First-principles data

Task: estimate the DFT-r2SCAN result for Co(Al) in orthorhombic cesium aluminum hydride (1 in every 4 substituted) (remark: doubtful: it includes the strain energy of another functional's geometry).
Answer: energy of substitution 0.87 eV

Task: estimate the r2SCAN+rVV10 result for a free-standing 2D crystal of rucklidgeite (Bi₂PbTe₄) (1-layer slab).
Answer: electron effective mass m* 0.11 m0

Task: estimate the DFT-PBEsol result for Hg3ZnS4 (Amm2).
Answer: density 6.930 g/cm³, average nearest-neighbor distance 2.439 Å, unit-cell edge length a 4.051 Å, cell length b 8.143 Å, c lattice constant 11.55 Å and average distance between Hg and its 4 nearest neighbours 2.536 Å

Q: What does r2SCAN+D3(BJ) give for NbW3S3Se4Te (Cm)?
A: The density of states within about 0.4 eV of the Fermi energy is 0.312 states/eV per atom and the ΔE_mix vs. Cm W₄S₃Se₄Te and Cm Nb₄S₃Se₄Te is 1.784 meV atom⁻¹.

Task: estimate the HSE06@PBE result for a (100) slab of orthorhombic Al₂As₂InSb (Imm2) (6.3 Å thin film).
Answer: VBM depth below vacuum 5.31 eV

Task: estimate the PBE+D3(BJ) result for Vac(S)× (site 4 of 5) in trigonal Mo₄S₅Se₃ (P3m1) (36-atom supercell).
Answer: calculated occupied-unoccupied gap 0.122 eV

Task: estimate the DFT-PBE result for rhombohedral Ag₃PdZn₄ (R-3m).
Answer: density of states within about 0.4 eV of the Fermi energy 0.266 states/eV per atom

Q: What does optB88-vdW give for orthorhombic CoCuNi (Imm2)?
A: The calculated Eg is 0.00 eV.